With RPBE, we obtain for BaIrO3 (barium iridate) (Pm-3m, no. 221) a DOS near E_F (about ±0.2 eV) of 0.882 states/eV per atom and a spin polarization around the Fermi energy of -26.33 %.

With PBE, we obtain for Bi2 In1 N3 (I4/mmm, no. 139) a volumetric mass density of 9.743 g cm⁻³, an avg. NN distance r_NN of 2.264 Å, a unit-cell edge length a of 3.564 Å, a c of 15.43 Å and a ⟨d_NN⟩ (Bi site, 6-fold coordination) of 2.606 Å.

Calculations on As1 I6 Sb1 (R3, no. 146) with vdW-DF-cx yield an average electron effective mass of 0.56 mₑ.

With PET-MAD-S 1.6 (machine-learned potential), we obtain for TiSi (titanium monosilicide) (Cmmm, no. 65) a shear modulus (VRH average) of 56.44 GPa, an E_VRH of 148.3 GPa, an isotropic Poisson ratio (VRH) of 0.314, an isotropic aggregate V_P of 6.919 km/s, a transverse sound velocity v_t of the polycrystalline aggregate of 3.605 km/s and a θ_D^el of 492.2 K. In experiments on TiSi (Pnma), the Young's modulus is 214.84 GPa.